{"formula": "ε-FeSi", "sg": "P213", "case": "Cd substituting for Fe, 1 in 32", "xc": "LDA", "remark": "doubtful: it includes the strain energy of another functional's geometry", "substitution energy [eV]": 3.81}
{"formula": "Sc₄AsTe₃", "sg": "Cmmm", "case": "Ni substituting for As (Ni_As), 1/4 substitution", "xc": "HSE06", "substitution energy [eV]": 2.22}
{"formula": "2H-NbSe₂", "sg": "P6₃/mmc", "case": "W substituting for Nb (W_Nb), 1/8 substitution", "xc": "HSE06", "remark": "doubtful: it includes the strain energy of another functional's geometry", "substitution energy [eV]": 0.97}
{"formula": "rhombohedral perovskite LaAlO₃", "case": "Zn substituting for Al (Zn_Al), 1/14 substitution", "xc": "r²SCAN+D4", "substitution energy [eV]": 6.74}
{"formula": "Ba₅GaSi₂", "sg": "Fmmm", "case": "La substituting for Ba (La_Ba) (13-fold site), 1/20 substitution", "xc": "r²SCAN", "substitution energy [eV]": -0.23}
{"formula": "Ga₃Al₃P₅Sb", "sg": "P3m1", "case": "Si substituting for Al (Si_Al) (site 1 of 3), 1/9 substitution", "xc": "HSE06", "substitution energy [eV]": 2.24}
{"formula": "Co2AlSi2", "sg": "P-3m1", "case": "Ir substituting for Al, 1 in 6", "xc": "HSE06", "substitution energy [eV]": 2.36}
{"formula": "CaYIn₆", "sg": "P4/mmm", "case": "Hf substituting for Y (Hf_Y), 1/4 substitution", "xc": "r²SCAN", "substitution energy [eV]": 1.61}
{"formula": "Pt₃Se₄Te₂", "sg": "R3", "case": "As substituting for Te (As_Te) (site 2 of 2), 1/8 substitution", "xc": "optB88-vdW", "remark": "doubtful: it includes the strain energy of another functional's geometry", "substitution energy [eV]": 0.09}
{"formula": "SrMg6Sn2", "sg": "P4/mmm", "case": "Bi substituting for Sn, 1 in 8", "xc": "LDA", "remark": "doubtful: it includes the strain energy of another functional's geometry", "substitution energy [eV]": 0.03}
{"formula": "CaRu₆P₄", "sg": "P6̄m2", "case": "Se substituting for P (Se_P) (9-fold site), 1/12 substitution", "xc": "HSE06", "substitution energy [eV]": 2.16}
{"formula": "Ti₂Si₃", "sg": "Fmmm", "case": "Zr substituting for Ti (Zr_Ti) (11-fold site), 1/12 substitution", "xc": "GGA-PBEsol", "substitution energy [eV]": -0.46}
{"formula": "stannite Cu₂ZnGeS₄", "case": "Ir substituting for Zn (Ir_Zn), 1/4 substitution", "xc": "HSE06", "remark": "doubtful: it includes the strain energy of another functional's geometry", "substitution energy [eV]": 3.32}
{"formula": "Mg₅GaSn", "sg": "P4/mmm", "case": "Al substituting for Ga (Al_Ga), 1/8 substitution", "xc": "vdW-DF2", "remark": "doubtful: it includes the strain energy of another functional's geometry", "substitution energy [eV]": 0.23}
{"formula": "YNi₂Zn₃", "sg": "P6/mmm", "case": "Lu substituting for Y (Lu_Y), 1/6 substitution", "xc": "HSE06", "substitution energy [eV]": 0.13}
{"formula": "Ta₃Al₂C", "sg": "P4₁32", "case": "Cd substituting for Al (Cd_Al), 1/8 substitution", "xc": "N12", "substitution energy [eV]": 1.29}